DFT results

Q: What does r²SCAN give for ThMn2B2C in I4/mmm?
A: The ρ is 8.00 g/cm3, the signed distance to the hull of all other phases (positive above) is 93 meV per atom, the cohesive energy is 5.78 eV atom⁻¹ and the density of states at the Fermi energy is 0.33 per eV per atom.

Task: estimate the r²SCAN result for W2Ru4PdBeB2 in P4/mbm (ISPIN = 1).
Answer: ρ 12.67 g/cm3, cohesive energy 6.36 eV atom⁻¹ and density of states at the Fermi energy 0.636 per eV per atom

Q: What does r²SCAN give for Rb2Zn2ThSe3S2 in Cmcm?
A: The ρ is 4.74 g/cm3, the signed distance to the hull of all other phases (positive above) is 25 meV per atom and the cohesive energy is 3.86 eV atom⁻¹.

Q: What does r²SCAN give for Li8Cu7In16S32 in P-4 (ISPIN = 1)?
A: The ρ is 3.99 g/cm3, the cohesive energy is 3.61 eV atom⁻¹ and the density of states at the Fermi energy is 0.28 per eV per atom.

Q: What does r²SCAN give for LuNiAs in Pnma?
A: The ρ is 10.44 g/cm3, the signed distance to the hull of all other phases (positive above) is 81 meV per atom, the cohesive energy is 5.00 eV atom⁻¹ and the density of states at the Fermi energy is 0.09 per eV per atom.

Q: What does r²SCAN+U give for SrCdFeGaO5 in P212121?
A: The ρ is 5.86 g/cm3 and the signed distance to the hull of all other phases (positive above) is 37 meV per atom.

Q: What does r²SCAN give for Ag2ZnF4 in Fd-3m?
A: The ρ is 5.59 g/cm3 and the cohesive energy is 3.24 eV atom⁻¹.

Task: estimate the r²SCAN result for NaLiRh5CuAu4In20 in Cm.
Answer: ρ 9.05 g/cm3, signed distance to the hull of all other phases (positive above) 34 meV per atom, cohesive energy 3.33 eV atom⁻¹ and density of states at the Fermi energy 0.39 per eV per atom

Q: What does r²SCAN give for Hf2Ta2Cu2Ge2Si4SeS in P4/nmm?
A: The ρ is 9.11 g/cm3, the signed distance to the hull of all other phases (positive above) is 47 meV per atom, the cohesive energy is 5.53 eV atom⁻¹ and the density of states at the Fermi energy is 0.16 per eV per atom.

Task: estimate the r²SCAN result for Pd6InBi11 in Pmm2.
Answer: ρ 10.86 g/cm3, signed distance to the hull of all other phases (positive above) 22 meV per atom, cohesive energy 3.12 eV atom⁻¹ and density of states at the Fermi energy 0.39 per eV per atom

Task: estimate the r²SCAN result for Th7CoCu3Si9 in P-6.
Answer: ρ 8.48 g/cm3, cohesive energy 5.58 eV atom⁻¹ and density of states at the Fermi energy 0.77 per eV per atom

Q: What does r²SCAN give for Nb4Pd7Mo8Se8S16 in R3m?
A: The ρ is 6.29 g/cm3, the signed distance to the hull of all other phases (positive above) is 99 meV per atom, the cohesive energy is 4.64 eV atom⁻¹ and the density of states at the Fermi energy is 0.25 per eV per atom.

Task: estimate the r²SCAN result for MgCrN2 in C2/c.
Answer: ρ 4.65 g/cm3, cohesive energy 4.45 eV atom⁻¹ and density of states at the Fermi energy 0.357 per eV per atom

Q: What does r²SCAN+U give for V2O3 in C2/c?
A: The ρ is 4.91 g/cm3 and the signed distance to the hull of all other phases (positive above) is -47 meV per atom.
When V2O3 (rhombohedral, R-3c) is measured, the density is 4.82 g/cm³.

Q: What does r²SCAN+U give for Y7AlW8O32 in P1?
A: The ρ is 7.28 g/cm3 and the signed distance to the hull of all other phases (positive above) is 94 meV per atom.

Task: estimate the r²SCAN result for Sc5Rh2 in C2/c.
Answer: ρ 4.84 g/cm3, signed distance to the hull of all other phases (positive above) 19 meV per atom, cohesive energy 5.05 eV atom⁻¹ and density of states at the Fermi energy 1.02 per eV per atom

Task: estimate the r²SCAN result for Sc5Re2O12 in C2/m.
Answer: ρ 6.08 g/cm3, signed distance to the hull of all other phases (positive above) 39 meV per atom and cohesive energy 6.72 eV atom⁻¹

Q: What does r²SCAN give for NaLa2TaO6 in P21/c?
A: The ρ is 6.91 g/cm3, the signed distance to the hull of all other phases (positive above) is -5 meV per atom and the cohesive energy is 6.75 eV atom⁻¹.

Q: What does r²SCAN give for AlTa4S8 in P63/mmc?
A: The ρ is 7.20 g/cm3, the signed distance to the hull of all other phases (positive above) is -18 meV per atom, the cohesive energy is 5.81 eV atom⁻¹ and the density of states at the Fermi energy is 0.25 per eV per atom.

Task: estimate the r²SCAN result for Zr8O2N7 in P3m1.
Answer: ρ 6.86 g/cm3, cohesive energy 7.18 eV atom⁻¹ and density of states at the Fermi energy 0.298 per eV per atom

Q: What does r²SCAN give for NaTi2O2N in P-3m1?
A: The ρ is 4.50 g/cm3, the signed distance to the hull of all other phases (positive above) is -39 meV per atom, the cohesive energy is 5.98 eV atom⁻¹ and the density of states at the Fermi energy is 0.28 per eV per atom.

Task: estimate the r²SCAN+rVV10 result for cubic CdTe.
Answer: ρ 5.75 g/cm3, signed distance to the hull of all other phases (positive above) -287 meV per atom and cohesive energy 2.43 eV atom⁻¹
Experimentally, it has a density of 5.85 g/cm³ (polycrystal, hot-pressed) and a cohesive energy of 94.6 kcal/mol (atomization energy per formula unit).

Task: estimate the r²SCAN+rVV10 result for CsNbO3 in P4mm.
Answer: ρ 5.14 g/cm3, signed distance to the hull of all other phases (positive above) 49 meV per atom and cohesive energy 5.95 eV atom⁻¹

Task: estimate the r²SCAN result for Li6Zn6V5SbO24 in P1.
Answer: ρ 3.59 g/cm3, signed distance to the hull of all other phases (positive above) 27 meV per atom and cohesive energy 4.89 eV atom⁻¹

Task: estimate the r²SCAN result for Ti2W2N3 in I4/mmm.
Answer: ρ 11.24 g/cm3, signed distance to the hull of all other phases (positive above) 156 meV per atom, cohesive energy 6.76 eV atom⁻¹ and density of states at the Fermi energy 0.32 per eV per atom

Task: estimate the r²SCAN result for PbLa2O4 in R-3m.
Answer: ρ 7.68 g/cm3, signed distance to the hull of all other phases (positive above) 93 meV per atom and cohesive energy 6.06 eV atom⁻¹

Task: estimate the r²SCAN result for TiCoZn2 in F-43m.
Answer: ρ 7.37 g/cm3, cohesive energy 3.29 eV atom⁻¹ and density of states at the Fermi energy 0.411 per eV per atom

Q: What does r²SCAN give for Sc8ThGe2S8 in C2?
A: The ρ is 4.30 g/cm3, the signed distance to the hull of all other phases (positive above) is 37 meV per atom, the cohesive energy is 5.56 eV atom⁻¹ and the density of states at the Fermi energy is 0.36 per eV per atom.

Q: What does r²SCAN give for Tl2Ce2O7 in Fd-3m?
A: The ρ is 8.47 g/cm3, the signed distance to the hull of all other phases (positive above) is 159 meV per atom and the cohesive energy is 5.13 eV atom⁻¹.

Q: What does r²SCAN+rVV10 give for ordered Cd0.5Zn0.5O in Pna21?
A: The ρ is 6.36 g/cm3, the signed distance to the hull of all other phases (positive above) is 58 meV per atom and the cohesive energy is 3.61 eV atom⁻¹.

Q: What does r²SCAN give for Ru2PtGa4 in I4/mmm?
A: The ρ is 11.45 g/cm3, the signed distance to the hull of all other phases (positive above) is 69 meV per atom, the cohesive energy is 4.67 eV atom⁻¹ and the density of states at the Fermi energy is 0.30 per eV per atom.

Task: estimate the r²SCAN+rVV10 result for TiIn31P32 in P-43m.
Answer: ρ 4.70 g/cm3, signed distance to the hull of all other phases (positive above) 29 meV per atom and cohesive energy 3.49 eV atom⁻¹